According to LDA, the MgSeO<sub>4</sub>(100) surface (I-4, No. 82) (film thickness 10.8 Å) has a surface energy σ of 0.43 J/m². At the PET-MAD-S 1.6 (machine-learned potential) level, HfMo<sub>3</sub> (Immm, No. 71) shows a V/N of 16.9 Å^3/atom. According to HSE06, Au6AgIn2 (P42/mnm) has a calculated band-gap energy of 0.00 eV. According to HSE06, a germanium-for-tin substitution in Ba<sub>3</sub>HfSn<sub>2</sub>O<sub>9</sub> (P-3m1, No. 164) (1 of 6 replaced) has a calculated largest energy gap near the Fermi level of 4.249 eV and a calculated energy gap between occupied and unoccupied states of 4.249 eV. According to SevenNet-0 (machine-learned potential), La<sub>3</sub>AlTl<sub>3</sub>Sn<sub>2</sub> (Cm, No. 8) has an enthalpy of formation of -0.47 eV per atom. At the HSE06 level, a neutral rubidium antisite on the gold site in Rb<sub>5</sub>AuO<sub>2</sub>Po (P4/mmm, No. 123) (36-atom simulation cell) shows an average displacement of first-nearest-neighbor atoms away from the defect site of 0.398 Å and a maximum atomic displacement in the host lattice of 0.398 Å. According to PBEsol, V<sub>4</sub>Ru<sub>8</sub>GaSi<sub>3</sub> (Pmmm, No. 47) has a V/N of 12.8 Å^3/atom. At the r²SCAN+rVV10 level, a neutral Ti-on-Zr antisite (site 2 of 2) in Zr2Ti2CrN5 (R3m) (40-atom cell) shows a DOS near E<sub>F</sub> (about ±0.4 eV) of 0.347 states/eV per atom, a spin polarisation of the electronic states near the Fermi level of -8.04 %, a total spin magnetic moment of the cell of 9.297 μB and a max. atomic spin moment m<sub>s</sub> of 2.433 μB. According to HSE06, Pt<sub>4</sub>Pd<sub>5</sub>Ge<sub>4</sub> (P-1, No. 2) has a DOS near E<sub>F</sub> (about ±0.4 eV) of 0.248 states/eV per atom. According to PET-OMAD-S (machine-learned potential), the LaSc<sub>5</sub>Zn<sub>4</sub>(101) surface (P4/mmm, No. 123) (film thickness 6.5 Å) has a surface energy σ of 1.34 J/m². At the r2SCAN level, GdVO<sub>4</sub> (I4<sub>1</sub>/amd, No. 141) shows a max. atomic spin moment m<sub>s</sub> of 6.934 μB. At the HISS level, the Zr<sub>2</sub>Ni<sub>2</sub>GeSb(110) surface (I-42d, No. 122) (film thickness 4.2 Å) shows a DOS near E<sub>F</sub> (about ±0.2 eV) of 0.815 states/eV per atom. At the r²SCAN+rVV10 level, a two-dimensional crystal of TlF (Pbcm, No. 57) (1-layer-thick film) shows a CBM depth below vacuum of 2.11 eV. According to HSE06+D3, a two-dimensional crystal of ordered MoSe<sub>1.5</sub>Te<sub>0.5</sub> (P2/m, No. 10) (3L) (remark: doubtful) has a CBM depth below vacuum of 4.12 eV. According to PBEsol, Li3PS3O (Cm) has a ρ<sub>calc</sub> of 2.036 g cm⁻³, a mean nearest-neighbour (NN) spacing of 1.901 Å, a unit-cell edge length a of 7.836 Å, a unit-cell edge length b of 7.860 Å, a c of 5.794 Å and a lattice parameter β (conventional cell) of 131.4 deg. According to r2SCAN, the YScN<sub>2</sub>(010) surface (C2/m, No. 12) (film thickness 14.9 Å) has a CBM depth below vacuum of 2.58 eV. At the HISS+SOC level, the In<sub>3</sub>BiSe(010) surface (P2<sub>1</sub>/m, No. 11) (film thickness 8.9 Å) shows a calculated direct gap E<sub>g</sub>,dir of 0.594 eV. According to TASK, Hf<sub>2</sub>Co<sub>4</sub>Ga<sub>3</sub> (C2/m, No. 12) has a DOS near E<sub>F</sub> (about ±0.2 eV) of 0.361 states/eV per atom, a spin polarisation of the electronic states near the Fermi level of 39.00 % and a max. atomic spin moment m<sub>s</sub> of 1.062 μB. According to r2SCAN, a (100) surface slab of BaPd<sub>2</sub>Sb<sub>2</sub> (thickness ≈ 7 Å, Pt substituted for the outermost Pd) has a DOS near E<sub>F</sub> (about ±0.2 eV) of 0.568 states/eV per atom. At the LDA level, hexagonal Mn3Ge (P63/mmc) (remark: doubtful: it includes the strain energy of another functional's geometry) shows an enthalpy of formation of 0.39 eV per atom. According to r2SCAN, BaNiCu2 (R3m) has a unit-cell edge length a of 4.196 Å, a c of 16.14 Å, a ρ<sub>calc</sub> of 6.539 g cm⁻³, a mean nearest-neighbour (NN) spacing of 2.557 Å and a shortest interatomic distance of 2.431 Å. According to HISS, a (100) surface slab of Na<sub>3</sub>H<sub>2</sub>I (approximately 9 Å thick, indexed in the ordered unit cell, with Ag on the outermost Na sites) has a CBM depth below vacuum of 2.81 eV. At the r2SCAN level, the Cu<sub>8</sub>Se(100) surface (I4/mmm, No. 139) (film thickness 3.9 Å) shows a mean nearest-neighbour (NN) spacing of 2.434 Å, a film thickness t from the outermost nuclear positions of 2.421 Å and a shortest interatomic distance of 2.391 Å. At the HSE06 level, Ca<sub>2</sub>AgAuPb<sub>4</sub> (P-4m2, No. 115) shows a DOS near E<sub>F</sub> (about ±0.4 eV) of 0.391 states/eV per atom.